First-principles data

[DFT-PBE] RuCo2Si6 [P-3m1]: density of electronic states g(E) within roughly 0.2 eV on either side of the Fermi level = 0.341 states/eV per atom
[DFT-PBE] Nb2PbBaO6 [P4/mmm]: density of electronic states g(E) within roughly 0.2 eV on either side of the Fermi level = 0.295 states/eV per atom
[DFT-PBE] CrB-type YGe [Cmcm]: density of electronic states g(E) within roughly 0.2 eV on either side of the Fermi level = 0.503 states/eV per atom
[DFT-PBEsol] MnAgAl2 [P4/mmm]: density of electronic states g(E) within roughly 0.2 eV on either side of the Fermi level = 0.473 states/eV per atom, average band velocity magnitude at EF = 4.222 10⁵ m/s, spin polarization ratio near the Fermi energy = -7.93 %, largest on-site spin moment = 2.094 Bohr magnetons
[WC] CrFeSiGe [P2_1]: density of electronic states g(E) within roughly 0.2 eV on either side of the Fermi level = 0.880 states/eV per atom, spin polarization ratio near the Fermi energy = -10.25 %, largest on-site spin moment = 0.657 Bohr magnetons
[WC] fluorite-type SnO2 [Fm-3m]: density of electronic states g(E) within roughly 0.2 eV on either side of the Fermi level = 0.021 states/eV per atom
[DFT-PBE] TiZrSi4 [Amm2]: density of electronic states g(E) within roughly 0.2 eV on either side of the Fermi level = 0.235 states/eV per atom
[optB86b-vdW] Sn2CS [P6_3/mmc]: density of electronic states g(E) within roughly 0.2 eV on either side of the Fermi level = 0.316 states/eV per atom
[DFT-PBE] Pt3Ag [Pm-3m], lattice fixed to that of AgAl3: density of electronic states g(E) within roughly 0.2 eV on either side of the Fermi level = 1.042 states/eV per atom, ħω_p (directional average) = 6.003 eV, ρ0λ averaged over transport directions = 7.115 10⁻¹⁶ Ω m²
[revTPSS] Nb2Ta2CN3 [P4/mmm], 6 GPa: density of electronic states g(E) within roughly 0.2 eV on either side of the Fermi level = 0.456 states/eV per atom
[DFT-PBEsol] Ti2Nb2CN3 [Cmmm], ε_[001] = -2.25%, uniaxial: density of electronic states g(E) within roughly 0.2 eV on either side of the Fermi level = 0.394 states/eV per atom, strain energy = 6.336 meV per atom, uniaxial stress (tension positive) = -8.715 GPa
[DFT-r2SCAN] Ni3Ru7 [Amm2], (100)-plane biaxial strain: +1.6%, cell clamped out of plane: density of electronic states g(E) within roughly 0.2 eV on either side of the Fermi level = 1.114 states/eV per atom, strain energy = 13.37 meV per atom, mean in-plane stress (negative in compression) = 10.25 GPa
[LAK] NbTaN [Cm], (001) plane strained biaxially by +3%: density of electronic states g(E) within roughly 0.2 eV on either side of the Fermi level = 0.329 states/eV per atom
[rSCAN] Co3Pd [R-3m], (0001) plane strained biaxially by -1.5%: density of electronic states g(E) within roughly 0.2 eV on either side of the Fermi level = 0.899 states/eV per atom, average band velocity magnitude at EF = 3.480 10⁵ m/s, spin polarization ratio near the Fermi energy = -68.45 %, largest on-site spin moment = 1.984 Bohr magnetons
[revTPSS] HfFe2CaO6 [R32]: density of electronic states g(E) within roughly 0.2 eV on either side of the Fermi level = 0.417 states/eV per atom, spin polarization ratio near the Fermi energy = -70.53 %, largest on-site spin moment = 2.610 Bohr magnetons
[DFT (LDA)] Ga2Au2Se3Te [P3m1]: density of electronic states g(E) within roughly 0.2 eV on either side of the Fermi level = 0.659 states/eV per atom